* NbF5 adsorbed on α-cristobalite SiO2(101) with 4.9 single silanols per nm², coverage 0.61 per nm², intact: r2SCAN+rVV10 shortest bond from adsorbate Nb to surface O 2.25 Å, shortest H···F hydrogen-bond distance (surface O-H donor) 1.82 Å, largest Δr(Nb–F) upon adsorption 0.067 Å